First-principles data

HSE06 hybrid DFT gives MgLa<sub>2</sub>PbO<sub>6</sub> [R-3, rhombohedral] a theoretical density of 7.458 g/cc, a mean NN distance of 2.137 Å, an a-axis lattice constant of 5.808 Å, a unit-cell edge length c of 13.84 Å and a mean distance d<sub>avg</sub> of the 6 nearest atoms from the Mg site of 2.077 Å.

r2SCAN+D3(BJ) predicts that SnSeS [P-3m1, trigonal] has a theoretical density of 5.171 g/cc, a mean NN distance of 2.634 Å, an a-axis lattice constant of 3.743 Å, a unit-cell edge length c of 24.32 Å and a mean distance d<sub>avg</sub> of the 6 nearest atoms from the Sn site of 2.641 Å.

r2SCAN meta-GGA gives BaCa2CuSnSiO8 [P3] a theoretical density of 4.875 g/cc, a mean NN distance of 1.936 Å, an a-axis lattice constant of 5.568 Å, a unit-cell edge length c of 7.051 Å and a mean distance d<sub>avg</sub> of the 6 nearest atoms from the Cu site of 2.099 Å.

HSE06 hybrid DFT gives BeCuGaSe<sub>3</sub> [Cc, monoclinic] a theoretical density of 5.169 g/cc, a mean NN distance of 2.283 Å, an a-axis lattice constant of 6.681 Å, a unit-cell edge length b of 11.58 Å, a unit-cell edge length c of 6.680 Å and a conventional unit-cell parameter β of 109.4 °.